Calculated properties

## amorphous Zr14.3La13.9Hf10.5O42.9N18.4
r2SCAN with HSE06's shift results
remark: a learned potential made the glass
computed Tauc gap: 3.42 eV
refractive index at 633 nm: 2.330

## amorphous Si59K30Mg11 oxide
r2SCAN with HSE06's shift results
remark: a learned potential made the glass
computed Tauc gap: 5.77 eV
refractive index at 633 nm: 1.496

## amorphous (Hf0.57Ti0.43)O2
r2SCAN with HSE06's shift results
remark: a learned potential made the glass
computed Tauc gap: 4.13 eV
refractive index at 633 nm: 2.223

## amorphous Si19La15.2Zr3.8O49.7N12.4
r2SCAN with HSE06's shift results
remark: a learned potential made the glass
computed Tauc gap: 4.24 eV
refractive index at 633 nm: 1.934

## amorphous Si26.4B14.2O29.7N29.7
r2SCAN with HSE06's shift results
remark: a learned potential made the glass
computed Tauc gap: 4.97 eV
refractive index at 633 nm: 1.718

## amorphous Si17.2Y13.7Al8.2O48.8N12.2
r2SCAN with HSE06's shift results
remark: a learned potential made the glass
computed Tauc gap: 5.20 eV
refractive index at 633 nm: 1.832

## amorphous Ta-La-Hf-O (cation ratio Ta:La:Hf = 50:40:10)
r2SCAN with HSE06's shift results
remark: a learned potential made the glass
computed Tauc gap: 4.98 eV
refractive index at 633 nm: 2.053

## amorphous Ta-La-O (cation ratio Ta:La = 62:38)
r2SCAN with HSE06's shift results
remark: a learned potential made the glass
computed Tauc gap: 4.96 eV
refractive index at 633 nm: 2.082

## amorphous Ti-Ta-Zr-O (cation ratio Ti:Ta:Zr = 39:37:24)
r2SCAN with HSE06's shift results
remark: a learned potential made the glass
computed Tauc gap: 4.28 eV
refractive index at 633 nm: 2.234

## amorphous germanium-tellurium-selenium (25 at.% Ge, 27 at.% Te and 48 at.% Se)
r2SCAN with HSE06's shift results
remark: a learned potential made the glass; this method failed a lab check: Tauc gap, between like materials
computed Tauc gap: 1.22 eV

## amorphous Si33.8Y6.9O21.9N37.4
r2SCAN with HSE06's shift results
remark: a learned potential made the glass
computed Tauc gap: 4.55 eV
refractive index at 633 nm: 1.920

## amorphous Si30Mg7.5O52.5N10
r2SCAN with HSE06's shift results
remark: a learned potential made the glass
computed Tauc gap: 5.95 eV
refractive index at 633 nm: 1.604

## amorphous Si32.5B8.1O23.8N35.6
r2SCAN with HSE06's shift results
remark: a learned potential made the glass
computed Tauc gap: 4.64 eV
refractive index at 633 nm: 1.793

## amorphous Al50Si50 oxynitride with 9% N
r2SCAN with HSE06's shift results
remark: a learned potential made the glass
computed Tauc gap: 5.95 eV
refractive index at 633 nm: 1.631

## amorphous Si28.9Zr8.1O40.9N22
r2SCAN with HSE06's shift results
remark: a learned potential made the glass
computed Tauc gap: 3.86 eV
refractive index at 633 nm: 1.846

## amorphous germanium-tellurium-sulfur (28 at.% Ge, 22 at.% Te and 50 at.% S)
r2SCAN with HSE06's shift results
remark: a learned potential made the glass; this method failed a lab check: Tauc gap, between like materials
computed Tauc gap: 1.25 eV

## amorphous Al-La-Si-Zr-O (cation ratio Al:La:Si:Zr = 32:31:25:12)
r2SCAN with HSE06's shift results
remark: a learned potential made the glass
computed Tauc gap: 5.78 eV
refractive index at 633 nm: 1.823

## amorphous Hf27.7Si7.8Y3.5O30.5N30.5
r2SCAN with HSE06's shift results
remark: a learned potential made the glass
computed Tauc gap: 3.47 eV
refractive index at 633 nm: 2.334

## amorphous Si-Ti-B-O (cation ratio Si:Ti:B = 69:25:6)
r2SCAN with HSE06's shift results
remark: a learned potential made the glass
computed Tauc gap: 4.79 eV
refractive index at 633 nm: 1.650

## amorphous Si36.5Y2.3O30.6N30.6
r2SCAN with HSE06's shift results
remark: a learned potential made the glass
computed Tauc gap: 4.85 eV
refractive index at 633 nm: 1.810

## amorphous Si34.4Mg3.8O40.2N21.6
r2SCAN with HSE06's shift results
remark: a learned potential made the glass
computed Tauc gap: 5.36 eV
refractive index at 633 nm: 1.669

## amorphous B50Al36Ca14 oxide
r2SCAN with HSE06's shift results
remark: a learned potential made the glass
computed Tauc gap: 6.70 eV
refractive index at 633 nm: 1.574

## amorphous Zr-Ti-Pb-Hf-O (cation ratio Zr:Ti:Pb:Hf = 45:30:20:5)
r2SCAN with HSE06's shift results
remark: a learned potential made the glass
computed Tauc gap: 3.84 eV
refractive index at 633 nm: 2.262

## amorphous Si19.8Al8.8Y8.1O60.2N3.2
r2SCAN with HSE06's shift results
remark: a learned potential made the glass
computed Tauc gap: 6.23 eV
refractive index at 633 nm: 1.651

## amorphous tin-germanium-antimony-tellurium (5 at.% Sn, 50 at.% Ge, 10 at.% Sb and 35 at.% Te)
r2SCAN with HSE06's shift results
remark: a learned potential made the glass; this method failed a lab check: Tauc gap, between like materials
computed Tauc gap: 0.278 eV

## amorphous Zr-Bi-Te-O (cation ratio Zr:Bi:Te = 50:30:20)
r2SCAN with HSE06's shift results
remark: a learned potential made the glass
computed Tauc gap: 3.75 eV
refractive index at 633 nm: 2.175

## amorphous Si30.2B7.5O43.6N18.7
r2SCAN with HSE06's shift results
remark: a learned potential made the glass
computed Tauc gap: 5.09 eV
refractive index at 633 nm: 1.613

## amorphous arsenic-antimony-tellurium (26 at.% As, 24 at.% Sb and 50 at.% Te)
r2SCAN with HSE06's shift results
remark: a learned potential made the glass; this method failed a lab check: Tauc gap, between like materials
computed Tauc gap: 0.595 eV

## amorphous Ge39Si11S50
r2SCAN with HSE06's shift results
remark: a learned potential made the glass; this method failed a lab check: Tauc gap, between like materials
computed Tauc gap: 1.01 eV

## amorphous Si-La-Ti-Ca-O (cation ratio Si:La:Ti:Ca = 52:24:17:7)
r2SCAN with HSE06's shift results
remark: a learned potential made the glass
computed Tauc gap: 4.72 eV
refractive index at 633 nm: 1.780

## amorphous Si21.9Al14.1Ca5.4O35.2N23.4
r2SCAN with HSE06's shift results
remark: a learned potential made the glass
computed Tauc gap: 5.15 eV
refractive index at 633 nm: 1.782

## amorphous Pb-Bi-Te-O (cation ratio Pb:Bi:Te = 50:25:25)
r2SCAN with HSE06's shift results
remark: a learned potential made the glass
computed Tauc gap: 3.09 eV
refractive index at 633 nm: 2.213